DFT results

Formula	Space group	Theory	Mean atomic volume [Å³ per atom]
GaIn3PAs3	No. 8	PBEsol	26.0